[DFT-r2SCAN] triclinic Cu2WO4 [#2], Be atom occupying a Cu lattice site (site 1 of 5), 1 out of 8 (remark: doubtful: the result may have an error that comes from the set-up or the analysis): largest on-site spin moment = 0.361 μ_B
[DFT-HSE06] monoclinic Co2PdAu6 [#12]: magnetic moment per atom = 0.47 μB per atom
[DFT-HSE06] triclinic Sr2CrN3(001) surface [#2], 18.1 Å thin film: calculated Eg^dir = 2.173 eV
[r2SCAN50] cubic Sr3CaO4 [#221], P atom occupying an O lattice site (next to 2 Ca and 4 Sr), 1 out of 16 (remark: doubtful): calculated largest energy gap near the Fermi level = 4.109 eV